Simulation summary

With DD-r2SCAN, we obtain for Ga on Sn's site next to Sb on Sn's site in rutile SnO2 (space group P42/mnm) (in its lowest form at each charge) (remark: the supercell may bias an open shell's anisotropy; not checked against measurements) a minimum principal component of the elastic dipole tensor, charge state +1, Fermi level at the valence band maximum (positive for expansion) of -15.4 eV, an elastic dipole tensor, middle principal component, q = +1, EF at VBM, positive if the defect expands the lattice of -11.3 eV and a most positive principal value of the elastic dipole tensor for charge state +1, Fermi level pinned at the VBM (positive for an expansive defect) of -0.8 eV.
Calculations on the complex formed by a Na atom occupying a Zn lattice site and an Al atom occupying a Zn lattice site in zinc-blende ZnS (space group F-43m, #216) (most stable geometry for each charge state) with r²SCAN (remark: not checked against measurements) yield a minimum principal component of the elastic dipole tensor for q = 0 (positive = expansive) of 5.7 eV, a P2 (q = 0), elastic dipole tensor eigenvalue with P1 ≤ P2 ≤ P3 (positive for expansion) of 5.9 eV and a P1 in the 0 charge state (elastic dipole principal values ordered P1 ≥ P2 ≥ P3, positive for dilatation of the crystal) of 7.0 eV.
Calculations on the complex formed by a Zr atom occupying an Al lattice site and a Si atom occupying an Al lattice site in corundum (aluminium oxide) (most stable geometry for each charge state) with DD-r2SCAN (remark: not checked against measurements) yield a minimum principal component of the elastic dipole tensor for q = 0 (positive = expansive) of 23.7 eV, a P2 (q = 0), elastic dipole tensor eigenvalue with P1 ≤ P2 ≤ P3 (positive for expansion) of 31.8 eV and a P1 in the 0 charge state (elastic dipole principal values ordered P1 ≥ P2 ≥ P3, positive for dilatation of the crystal) of 31.8 eV.
With HSE06, we obtain for C on As's site next to Te on As's site in zinc-blende AlAs (space group F-43m) (in its lowest form at each charge) (remark: not checked against measurements) a minimum principal component of the elastic dipole tensor for q = 0 (positive = expansive) of -9.4 eV, a P2 (q = 0), elastic dipole tensor eigenvalue with P1 ≤ P2 ≤ P3 (positive for expansion) of -9.4 eV and a P1 in the 0 charge state (elastic dipole principal values ordered P1 ≥ P2 ≥ P3, positive for dilatation of the crystal) of -8.0 eV.
With r²SCAN, we obtain for a vanadium interstitial defect in rutile germanium oxide (most stable configuration on the diffusion path) (remark: the supercell may bias an open shell's anisotropy; not checked against measurements) a minimum principal component of the elastic dipole tensor, charge state +3, Fermi level at the valence band maximum (positive for expansion) of 14.2 eV, an elastic dipole tensor, middle principal component, q = +3, EF at VBM, positive if the defect expands the lattice of 26.2 eV and a most positive principal value of the elastic dipole tensor for charge state +3, Fermi level pinned at the VBM (positive for an expansive defect) of 41.5 eV.
With r²SCAN, we obtain for substitutional P in gold (Au) (remark: the same calculation in PBEsol missed its lab check) an algebraically smallest eigenvalue of Pij, the elastic dipole tensor (positive if the crystal expands) of 1.2 eV, an intermediate principal elastic dipole component (sign convention: positive = expansive) of 1.2 eV and a largest principal value of the elastic dipole tensor (positive for lattice expansion) of 1.5 eV.
With DD-r2SCAN, we obtain for the complex formed by substitutional In and substitutional As in germanium (Ge) (most stable geometry for each charge state) a minimum principal component of the elastic dipole tensor for q = 0 (positive = expansive) of 5.1 eV, a P2 (q = 0), elastic dipole tensor eigenvalue with P1 ≤ P2 ≤ P3 (positive for expansion) of 5.7 eV and a P1 in the 0 charge state (elastic dipole principal values ordered P1 ≥ P2 ≥ P3, positive for dilatation of the crystal) of 5.7 eV.
With r²SCAN, we obtain for a Zr interstitial defect in 3C-carborundum (most stable configuration on the diffusion path) (remark: a rival form or path lies close; not checked against measurements) a minimum principal component of the elastic dipole tensor, charge state +2, Fermi level at the valence band maximum (positive for expansion) of 21.7 eV, an elastic dipole tensor, middle principal component, q = +2, EF at VBM, positive if the defect expands the lattice of 26.8 eV and a most positive principal value of the elastic dipole tensor for charge state +2, Fermi level pinned at the VBM (positive for an expansive defect) of 33.8 eV.